Simulation summary

Compound & Case & Functional & Remark & log₁₀ of the first-order rate constant for reaction from the adsorbed state, in s⁻¹, at 400 °C & log₁₀ of the first-order rate constant for reaction from the adsorbed state, in s⁻¹, at 600 °C & log₁₀ of the first-order rate constant for reaction from the adsorbed state, in s⁻¹, at 800 °C & log₁₀ of the first-order rate constant for reaction from the adsorbed state, in s⁻¹, at 1000 °C \\
\hline
clean Si(001)-2x1 & reaction PH2C(CH3)3(g) → PHC(CH3)3* + H* (dissociative adsorption) at neighbouring atoms of two dimers in one row (bare Si and bare Si), A = 2.36 nm² per surface cell & transition-state theory on r²SCAN+rVV10 & this method missed its lab check on barriers; the path was followed in a higher electronic state & 8.7 & 9.7 & 10.4 & 10.8 \\